We ran HSE06-D3(BJ)//r²SCAN+rVV10 on the etch step (*Si)(*SiH)2SiH + CF2(g) → (*SiH)2SiH-CF2-*Si (CF2 inserting into the Si-Si back bond) on Si(110):H (1 H per top Si) (A_cell = 1.25 nm²) (remark: not checked against measurements) and found that its energy change on adsorption of the intact reactant (negative if bound) is -0.13 eV and its product energy minus the sum of the isolated reactant energies is -1.13 eV.